With r²SCAN, we obtain for oxygen-vacancy–chlorine complex near the interface of an amorphous Al2O3 film on amorphous SiO2 (1.2 Å into the amorphous Al2O3 from interface 1) (remark: one site in one model; a nearby site is lower; a lower state of another sort isn't counted; includes a wider rearrangement of the stack; a lower structure may be missing; not checked against measurements) a binding energy of Cl relative to a free Cl atom (positive if bound), Fermi level at the VBM of amorphous Al2O3 of 1.23 eV and a binding energy of Cl relative to a free Cl atom (positive if bound), Fermi level at midgap of amorphous Al2O3 of 3.41 eV.